MnPdHg8 in Pm-3m by DFT-r2SCAN -> formation energy -0.05 eV per atom
InScTl2Te4 in No. 121 by DFT-HSE06 -> calculated Eg 1.40 eV
ULi2F8 in No. 2, without spin polarization by r2SCAN+rVV10 -> cell volume per atom 12.2 Å³ per atom
Al4Co3 in No. 166 by DFT-r2SCAN (remark: the magnetic order is undecided) -> site magnetic moment (max.) 0.51 Bohr magnetons, μ_0M_s 0.00 T, magnitude of the spin polarization at the Fermi level 0.0 %, magnetic energy difference ΔE = E_other − EFM (lowest-energy other order) -0.8 meV per magnetic atom
Rh2B in No. 58 by DFT-r2SCAN -> formation energy -0.30 eV per atom
Co2LaSr3O8 in No. 38 by r2SCAN+U -> ρ_calc 5.92 g/cc, energy above the convex hull of competing phases -12 meV per atom
NiBa2Si3 in No. 189, without spin polarization by DFT-PBE -> ρ_calc 4.20 g/cc, cohesive energy of the solid 4.06 eV per atom, Fermi-level density of states 0.44 per eV per atom
Ti3Fe10Si7 in I4/mmm by DFT-r2SCAN -> ρ_calc 6.91 g/cc, energy above the convex hull of competing phases 12 meV per atom, cohesive energy of the solid 5.09 eV per atom, Fermi-level density of states 0.10 per eV per atom